Simulation summary

| Compound | System | Theory | Result |
|---|---|---|---|
| gaseous WHCl4⁻ | triplet, anion of: tetrachlorohydridotungsten | ωB97X-D3(BJ) | W-H distance 1.663 Å; W-Cl distance (center to ligand) 2.350 Å; smallest Cl-W-Cl angle 89 degrees; largest Cl-W-Cl angle 170 degrees; Cl-W-H angle 95 degrees |
| gaseous WH | name: tungsten monohydride | ωB97X-D3(BJ) | W-H distance 1.721 Å |
| gaseous WHCl5 | name: pentachlorohydridotungsten | ωB97X-D3(BJ) | W-H distance 1.652 Å; shortest W-Cl distance (center to ligand) 2.247 Å; longest W-Cl distance (center to ligand) 2.291 Å; smallest Cl-W-Cl angle 83 degrees; largest Cl-W-Cl angle 145 degrees; smallest Cl-W-H angle 71 degrees |
| gaseous WH4⁻ | quartet, anion of: tungsten tetrahydride | ωB97X-D3(BJ) | W-H distance (center to ligand) 1.783 Å; smallest H-W-H angle 86 degrees; largest H-W-H angle 123 degrees |
| gaseous WH3 | name: tungsten trihydride | ωB97X-D3(BJ) | W-H distance (center to ligand) 1.715 Å; smallest H-W-H angle 112 degrees; largest H-W-H angle 113 degrees |